{"formula": "Cu3Mn4O12", "sg": "Immm", "xc": "r2SCAN+U", "DOS at EF [per eV per atom]": 0.087}
{"formula": "C14H22N2Sn", "sg": "Cmcm", "xc": "r2SCAN+rVV10", "n(Sn 5p) per atom summed over filled states": 1.5, "VBM-referenced center of mass of the occupied Sn 5p partial DOS [eV]": -2.49, "n(C 2p) per atom summed over filled states": 2.9, "VBM-referenced center of mass of the occupied C 2p partial DOS [eV]": -6.04}
{"formula": "Rb3UTe4", "sg": "P2/c", "xc": "r2SCAN+rVV10", "energy offset ΔE to the next same-spin valence band [eV]": 0.00}
{"formula": "Ca2TlN", "sg": "Cmcm", "xc": "DFT (r2SCAN)", "ρλ along the worst axis [×10⁻¹⁶ Ω m²]": 602}
{"formula": "Al4TiO8", "sg": "C2/m", "xc": "r2SCAN + SOC", "valence-band spin splitting [meV]": 0.00, "k-linear spin-splitting coefficient of the valence band [eV Å]": 0.00, "conduction-band spin splitting [meV]": 0.00, "CB spin-splitting coefficient α [eV Å]": 0.00}
{"formula": "Cu5Au6Ga", "sg": "Immm", "xc": "DFT (r2SCAN)", "n(Cu 3d) per atom summed over filled states": 9.8, "EF-referenced center of mass of the occupied Cu 3d partial DOS [eV]": -2.56, "n(Au 5d) per atom summed over filled states": 9.7, "EF-referenced center of mass of the occupied Au 5d partial DOS [eV]": -4.95, "n(Ga 4s) per atom summed over filled states": 1.4, "EF-referenced center of mass of the occupied Ga 4s partial DOS [eV]": -7.14}
{"formula": "CaLa7", "sg": "Fm-3m", "xc": "DFT (r2SCAN)", "calculated band gap [eV]": 0.00}
{"formula": "Mn2ZnN", "sg": "Cmcm", "xc": "DFT (r2SCAN)", "average QTAIM charge of Mn [e]": 0.91, "average QTAIM charge of Zn [e]": -0.26, "average QTAIM charge of N [e]": -1.56}
{"formula": "Rb2K2RuO4", "sg": "C2/m", "xc": "r2SCAN shifted to the HSE06 gap", "refractive index at 589 nm in a direction 27° from the a axis": 1.81, "refractive index n at 8° from [010] (λ = 589 nm)": 2.13, "refractive index at 589 nm at 40° to the c axis": 2.23}
{"formula": "Tl3AtCl2", "sg": "C2/c", "xc": "r2SCAN+rVV10", "mean Tl Bader volume [Å3]": 33.0, "mean At Bader volume [Å3]": 51.2, "mean Cl Bader volume [Å3]": 33.4}
{"formula": "Sr2PmPaS6", "sg": "P21/c", "xc": "r2SCAN+rVV10", "remark": "4f levels left out", "energy above hull (E_hull) [meV per atom]": 0.0, "theoretical density [g cm⁻³]": 4.66, "ΔHf (incl. SOC) [eV/atom]": -2.226}
{"formula": "Ti4Ni2Ga5", "sg": "P2/m", "xc": "DFT (r2SCAN)", "elastic stiffness C11 [GPa]": 237, "elastic stiffness C12 [GPa]": 76.1, "elastic stiffness C13 [GPa]": 90.2, "elastic stiffness C22 [GPa]": 177, "elastic stiffness C23 [GPa]": 104, "elastic stiffness C33 [GPa]": 225}
{"formula": "Zr2CuIn", "sg": "P4/mmm", "xc": "DFT (r2SCAN)", "n(In 5p) per atom summed over filled states": 2.3, "EF-referenced center of mass of the occupied In 5p partial DOS [eV]": -2.80}
{"formula": "Ta6O13(TeO3)2", "sg": "P63/m", "xc": "r2SCAN+rVV10", "effective hole mass parallel to the ab plane [m₀]": 7.1, "m*h,∥c [m₀]": 0.96}
{"formula": "Ni2MnS6", "sg": "C2/m", "xc": "r2SCAN+rVV10", "mean Ni Bader volume [Å3]": 8.9, "mean Mn Bader volume [Å3]": 8.8, "mean S Bader volume [Å3]": 22.0}
{"formula": "C10H16Cl2N4O3", "sg": "P-1", "xc": "DFT (r2SCAN)", "bandgap (r2SCAN, SOC not included) [eV]": 2.78}
{"formula": "Cs3MnF7", "sg": "P4/mbm", "xc": "r2SCAN+U", "band-gap shift per unit pressure [meV/GPa]": -19.9, "calculated V(dE_g/dV) [eV]": 0.52, "calculated direct-gap volume deformation potential aV [eV]": 0.54, "volume dependence of the magnetic moment, ∂ln m/∂ln V": 0.04, "bulk modulus [GPa]": 26.2}
{"formula": "LiPaSn2S5", "sg": "Cmc21", "xc": "r2SCAN+rVV10", "average QTAIM charge of Li [e]": 0.89, "average QTAIM charge of Pa [e]": 2.32, "average QTAIM charge of Sn [e]": 1.08, "average QTAIM charge of S [e]": -1.07}
{"formula": "CuMg2F6", "sg": "P42/mnm", "xc": "r2SCAN+U", "n(Cu 3d) per atom summed over filled states": 9.1, "VBM-referenced center of mass of the occupied Cu 3d partial DOS [eV]": -2.96, "n(F 2p) per atom summed over filled states": 5.8, "VBM-referenced center of mass of the occupied F 2p partial DOS [eV]": -3.02}
{"formula": "Eu2TeBr2", "sg": "R-3m", "xc": "r2SCAN+rVV10", "valence band edge splitting ΔEv between spin channels [eV]": 2.25, "opposite-spin CBM relative to the overall CBM [eV]": 0.45}
{"formula": "C3H12Ga2N2Se7", "sg": "P21", "xc": "r2SCAN+rVV10", "energy separation between the two highest valence bands [eV]": 0.01}
{"formula": "LiTlTiO3", "sg": "Cmcm", "xc": "DFT (r2SCAN)", "calculated smallest direct gap [eV]": 3.31, "calculated band gap in the presence of spin-orbit coupling [eV]": 2.76}
{"formula": "Hf3SnC2", "sg": "P63/mmc", "xc": "DFT (r2SCAN)", "plasma energy ħω_p [eV]": 4.67, "RMS Fermi velocity [×10⁵ m/s]": 7.03, "ρ0λ product [×10⁻¹⁶ Ω m²]": 17.5, "minimum plasma frequency [eV]": 4.08, "maximum Drude plasma frequency [eV]": 4.94, "ρ0λ along the best axis [×10⁻¹⁶ Ω m²]": 16.5}
{"formula": "BaU2N4", "sg": "Fd-3m", "xc": "DFT (r2SCAN)", "valence band edge splitting ΔEv between spin channels [eV]": 1.54, "opposite-spin CBM relative to the overall CBM [eV]": 0.37}